First-principles data

r2SCAN gives hydrogen-occupied oxygen vacancy (one H) in a-In-Ga-Zn-O, metal atomic ratio In:Ga:Zn = 1:3:2 (charge state +1, H bonded to two Ga atoms (1.67 and 1.85 Å), closest O 2.69 Å away from H) (remark: a learned potential made the glass; this method's wavenumbers just missed their lab check) a wavenumber of the stiffest harmonic H mode of 1553 cm^-1 and a QTAIM charge of H of -0.46 e.
LAK on r2SCAN geometries gives a Zn atom (bonded to 4 O; 3.94 Å from the defect) at an O vacancy holding one H (charge +1; as H on metal; the missing O was bonded to 1 In and 3 Zn; nearest metals Zn at 1.8 Å, Zn at 2.0 Å, In at 2.2 Å, Zn at 2.6 Å and Ga at 3.3 Å) in amorphous-phase InGaZnO4 (remark: such values missed their lab check; a learned potential made the glass) a ⁶⁷Zn quadrupolar coupling constant C_Q of 25.6 MHz.